Mn-Fe-Co compound MnFeCo6 in No. 38 by r2SCAN meta-GGA => formation energy -0.11 eV per atom